| crystal | system | method | remark | result |
|---|---|---|---|---|
| Ge(111) with a monolayer of H (one on each outermost Ge atom) | etch step (*Ge)SiHF2 + HF(g) + H2O(g) → *GeH + H2O(g) + SiHF3(g) (HF breaking the last Si-Ge back bond, with H2O as the proton's relay), computational cell spanning 1.25 nm² in the surface plane | r2SCAN+rVV10 | this method missed its lab check on barriers; a lower path may exist; other bonds change too | activation barrier (from the adsorbed state) 0.95 eV; transition-state energy (relative to the separated reactants) 0.09 eV; reverse barrier (from the adsorbed products) 1.77 eV |
| vacancy-compensated Tm-doped HfO2 in the antipolar Pbca structure, 6.25% Tm on cation sites, 1.56% V_O on O sites | 0 GPa, Hf30Tm2O63 quasirandom supercell, single configuration | LDA | not checked against measurements | shortest edge of the pseudocubic cell 4.976 Å; middle edge of the pseudocubic cell 5.017 Å; longest edge of the pseudocubic cell 5.187 Å |